Simulation summary

crystal & space group & system & functional & remark & result \\
\hline
Cd$_2$Ge$_2$P$_3$As & C2 & C substitutional on As, 1 in 4 & DFT (PBEsol) & doubtful & substitution energy 2.77 eV \\
Nb8CN4 & P4/mmm & Si substituting for C, 1 in 4 & DFT (r2SCAN) & - & near-Fermi-level density of states (DOS, window half-width ≈ 0.4 eV) 0.613 states/eV per atom \\
Hg3S2Te & Cc & (010) surface, 6.5 Å film & MS-PBEl & - & ionization potential 5.26 eV \\
FeRh$_2$Al$_8$ & Immm & (001) slab, 5.3 Å film & r2SCAN+rVV10 & not the ground state & near-Fermi-level density of states (DOS, window half-width ≈ 0.2 eV) 0.421 states/eV per atom; maximum atom-resolved spin moment 1.718 μ_B \\
Hf3Fe2In3 & P31m & Ge substituting for In, 1 in 9 & DFT (r2SCAN) & - & near-Fermi-level density of states (DOS, window half-width ≈ 0.4 eV) 0.675 states/eV per atom \\
NbWAlC & P-3m1 & Hg substituting for Al, 1 in 8 & hybrid DFT (HSE06) & - & near-Fermi-level density of states (DOS, window half-width ≈ 0.4 eV) 0.319 states/eV per atom \\
Ti$_2$Ge & P4/nmm & neutral Ti interstitial, 24-atom cell & TM & - & near-Fermi-level density of states (DOS, window half-width ≈ 0.4 eV) 0.900 states/eV per atom \\
Sc$_9$Ga$_3$O$_2$ & P$\bar{3}$m1 & Al substitutional on Ga (site 2 of 2), 1 in 6 & N12 & - & near-Fermi-level density of states (DOS, window half-width ≈ 0.4 eV) 0.880 states/eV per atom \\